First-principles data

Q: What does r2SCAN+rVV10 give for B-substituted m-phase HfO2 (P21/c) with a B cation fraction of 6.25% and a compensating O-vacancy fraction of 1.56% (relaxed lattice parameters and positions (zero stress), one Hf30B2O63 SQS, no configurational averaging) (remark: not checked against measurements)?
A: The mean optical permittivity is 4.42.

Task: estimate the DFT (PBEsol) result for t-HfO2 (P42/nmc) (coherent with the (001) plane of the polar phase at -1% biaxial strain, in its own most stable orientation) (remark: not checked against measurements).
Answer: mean optical permittivity 5.18